## In3NAsSb (Cm)
MS-PBEl results
density of states within about 0.2 eV of the Fermi level: 0.123 states/eV per atom

## Y4Rh3Au (P4/mmm, #123), Lu-on-Y substitution (13-fold site), site fraction 1/16
r2SCAN meta-GGA results
lattice constant a: 3.431 Å
lattice constant c: 14.03 Å
mean distance from the doped site to its 13 nearest neighbours: 3.148 Å
change in volume per atom: -0.428 %

## WTi7Si5Ge3 (Pm, #6), neutral Ti vacancy (site 3 of 7), supercell of 32 atoms
r²SCAN-L results
density of states within about 0.4 eV of the Fermi level: 0.606 states/eV per atom

## SnGeTe3 (Ima2), In substituting for Sn, 1 in 6
DFT (PBEsol) results
density of states within about 0.4 eV of the Fermi level: 0.364 states/eV per atom

## Sb2SeTe2 (C2/m, #12), 2D slab, layer number N = 1
HSE06+D3 results
ionization energy: 5.33 eV

## InBi4Te7 (P-3m1, #164)
rVV10 results
bulk modulus: 35 GPa

## In6Al2N5P3 (Cm, #8), neutral N self-interstitial, supercell of 32 atoms
r²SCAN+SOC results
density of states within about 0.4 eV of the Fermi level: 0.112 states/eV per atom

## PtSnTe (Pca21, #29)
DFT (PBEsol) results
remark: without LO-TO splitting
top optical phonon: 189 cm-1

## CdZnO2 (Pna21), (100) surface, 5.9 Å film
DFT (PBEsol) results
computed smallest direct gap: 0.802 eV

## AgCu9 (P4/m, #83), (110) face, thickness t = 12.2 Å
DFT (PBEsol) results
surface energy: 1.93 J/m2

## La6Sn2NO (Fm-3m, #225), As-on-N substitution, site fraction 1/4
mBEEF results
density of states within about 0.4 eV of the Fermi level: 0.836 states/eV per atom

## ScVO3 (R-3, #148)
CHGNet 0.3.0 (machine-learned potential) results
remark: without LO-TO splitting
top optical phonon: 542 cm-1

## Pd3NiSb8 (R-3, #148), neutral C interstitial defect, pure-element reservoirs, 24-atom supercell
DFT (PBEsol) results
defect formation energy: 3.58 eV

## WRhPt (Imm2, #44), (100) face, thickness t = 6.8 Å
DFT-LDA results
work function: 4.93 eV

## MgY4Ga3 (P4/mmm, #123)
DFT (PBEsol) results
density of states within about 0.4 eV of the Fermi level: 0.559 states/eV per atom

## wolframite-type ScTaO4, Hf-on-Ta substitution, site fraction 1/4
SCAN results
remark: doubtful: it includes the strain energy of another functional's geometry
substitution energy: 0.99 eV